Calculated properties

Q: What does r2SCAN+SOC give for an In(Ir) center (13-fold site) in Ir3Si (I4/mcm, No. 140) (on 1 of 24 sublattice sites) (remark: doubtful: it includes the strain energy of another functional's geometry)?
A: The energy of substitution is 1.24 eV.

Task: estimate the r2SCAN+rVV10 result for a Sb(W) center in TaWSe4 (P-6m2, No. 187) (on 1 of 4 sublattice sites).
Answer: DOS near EF (about ±0.4 eV) 0.440 states/eV per atom

Task: estimate the r2SCAN+SOC result for Sc3AgIn2 (P4/mmm, No. 123).
Answer: computed band gap 0.00 eV

Q: What does PBEsol give for Cd4Mg3ZnO8 (P1, No. 1)?
A: The formation enthalpy is -1.66 eV/atom.

Task: estimate the DD-r2SCANH result for a v(P)^0 center (site 3 of 4) in InGa6P7 (P1, No. 1) (cell size N_atoms = 28).
Answer: computed energy gap between occupied and unoccupied states 0.000 eV

Q: What does r²SCAN give for a Se(O) center (site 1 of 2) in Nb4O5 (P42/nmc, No. 137) (on 1 of 20 sublattice sites)?
A: The unit cell dimension a is 6.763 Å, the c-axis lattice parameter is 4.829 Å, the average bond length at the dopant site (4 nearest neighbors) is 2.436 Å and the volumetric strain based on volume per atom is 3.493 %.

Task: estimate the PBEsol result for a neutral Sn vacancy in SnGe6 (P-1) (28-atom cell).
Answer: computed energy gap between occupied and unoccupied states 0.000 eV

Task: estimate the HSEsol result for a (11-20)-oriented LiLuTe2 surface (P-3m1, No. 164) (6.3 Å thick layer).
Answer: valence band maximum below the vacuum level 5.59 eV

Q: What does HSE06 give for the (100) surface of Co2Pt (C2/m) (3.9 Å film)?
A: The computed band gap is 0.00 eV.

Q: What does EV93 give for a Se(Te) center in La5InTe4 (I4/m, No. 87) (on 1 of 16 sublattice sites)?
A: The DOS near EF (about ±0.4 eV) is 0.569 states/eV per atom.

Task: estimate the HSEsol result for the (0001) surface of Ti2VMo2 (R-3m) (18.0 Å film).
Answer: DOS near EF (about ±0.2 eV) 0.831 states/eV per atom

Q: What does DD-r2SCANH give for a Pb(Li) center in cation-ordered rock-salt Li3NbO4 (on 1 of 12 sublattice sites)?
A: The computed largest eigenvalue gap in the neighborhood of the Fermi level is 2.832 eV, the computed energy gap between occupied and unoccupied states is 1.897 eV, the total spin moment ms of the cell is 1 μB and the highest spin moment of any atom is 0.581 μB.

When BaAl2S4 (cubic, Pa-3) is measured, the band gap is 4.1 eV.
Task: estimate the HSE06 result for BaAl2S4 (P4/nbm, No. 125).
Answer: computed largest eigenvalue gap in the neighborhood of the Fermi level 4.919 eV and computed energy gap between occupied and unoccupied states 4.919 eV

Task: estimate the HSE06 result for In substituting for Sn in Y2ZnSn (P-1) (1 in 8).
Answer: energy of substitution 0.84 eV

Task: estimate the HSE06 result for SrV2P4O14 (P-1, No. 2) (remark: doubtful).
Answer: computed largest eigenvalue gap in the neighborhood of the Fermi level 3.222 eV

Q: What does PBEsol give for a Mn(Co) center in ZrCo2Zn (Fm-3m, No. 225) (on 1 of 16 sublattice sites)?
A: The energy of substitution is 0.99 eV.

Task: estimate the HSE06 result for a (001)-oriented MoGe2O6 surface (C2/c, No. 15) (7.9 Å thick layer) (remark: doubtful: the run may have ended in a false, metastable or unconverged electronic or spin state).
Answer: work function Φ 5.90 eV

Q: What does HSE06 give for a neutral Se vacancy (site 5 of 6) in PdZrMoSe6 (Cm) (27-atom cell)?
A: The DOS near EF (about ±0.4 eV) is 0.236 states/eV per atom.

Q: What does PBEsol give for a (11-20)-oriented RbHoS2 surface (R-3m, No. 166) (4.0 Å thick layer) (remark: not the ground state)?
A: The total magnetic moment per atom is 1.00 Bohr magnetons per atom.

Q: What does SevenNet-0 (machine-learned potential) give for the (100) surface of Rh8Pt (I4/mmm) (8.1 Å film)?
A: The E_surf is 1.91 J m⁻².

Task: estimate the HSE06 result for As substituting for P in a sheet of NaAlP2Se6 (25% As).
Answer: computed largest eigenvalue gap in the neighborhood of the Fermi level 2.897 eV and computed energy gap between occupied and unoccupied states 2.897 eV

Task: estimate the DD-r2SCANH result for InSiO3 (P-31m, No. 162).
Answer: computed band gap 4.47 eV

Q: What does HSE06 give for a (110)-oriented MnNi2Al3 surface (P4/mmm, No. 123) (5.9 Å thick layer)?
A: The computed band gap is 0.00 eV.

Q: What does r²SCAN give for a (11-20)-oriented BaSrPtGe surface (R3m, No. 160) (6.6 Å thick layer)?
A: The E_surf is 0.62 J m⁻².

Task: estimate the optB88-vdW result for a Cr(V) center in spinel Mg2VO4 (on 1 of 4 sublattice sites) (remark: doubtful: it includes the strain energy of another functional's geometry).
Answer: energy of substitution 1.75 eV

Task: estimate the PBEsol result for TaNb2C3 (P4/nmm, No. 129) (remark: without LO-TO splitting).
Answer: maximum zone-center phonon frequency (no LO-TO splitting) 643 cm⁻¹

Q: What does HISS give for a (0001)-oriented Mg3YCu3 surface (P63/m, No. 176) (10.9 Å thick layer) (remark: doubtful: it includes the strain energy of another functional's geometry)?
A: The E_surf is 1.07 J m⁻².

Q: What does LDA give for NbS2 (P-6m2, No. 187)?
A: The DOS near EF (about ±0.4 eV) is 0.724 states/eV per atom.

Task: estimate the PBEsol result for a Ga(Cd) center (next to 4 S) in Mg2Cd3S4Te (I-4m2, No. 119) (on 1 of 15 sublattice sites).
Answer: computed largest eigenvalue gap in the neighborhood of the Fermi level 0.621 eV and computed energy gap between occupied and unoccupied states 0.000 eV

Task: estimate the optB88-vdW result for a Cu(As) center in Ag3AsO4 (P-43n, No. 218) (on 1 of 4 sublattice sites).
Answer: DOS near EF (about ±0.4 eV) 0.606 states/eV per atom, total spin moment ms of the cell 0.004 μB and highest spin moment of any atom 0.000 μB

Task: estimate the r²SCAN result for a (110)-oriented Rh2PdZn3 surface (P4/mmm, No. 123) (8.4 Å thick layer).
Answer: E_surf 1.76 J m⁻²

Q: What does r²SCAN give for a (10-10)-oriented Pd3AgCu2 surface (P-3m1, No. 164) (4.7 Å thick layer)?
A: The mean nearest-neighbour (NN) spacing is 2.536 Å, the extent of the slab's atomic coordinates along the surface normal is 3.753 Å and the minimum interatomic distance is 2.458 Å.